Computed values

oxidation by aqueous H2O2 of the Ge–H bond in SiGe modeled as a Ge(SiH3)2(OH)–H cluster, 3 further explicit waters, etchant at 1 mol/L, one-step oxidation | ωB97M-V/SMD//B3LYP-D4 (remark: this method missed its lab check; B3LYP-D4 and ωB97M-V disagree, so the saddle may be misplaced; probably too high, as this functional overestimates saddles with a long O-O bond; ωB97M-V's barriers for Ge and SiGe are far above those from measured etch rates) | in vacuo electronic energy contribution to the free energy of activation at 25 °C 49.5 kJ/mol | ΔΔG‡_solv (continuum model, 25 °C) 58.1 kJ/mol | ΔZPE‡ at 25 °C -4.7 kJ/mol | thermal contribution to the activation enthalpy (excluding zero-point energy) at 25 °C 1.0 kJ/mol | activation entropy term −TΔS‡ at 25 °C 50.1 kJ/mol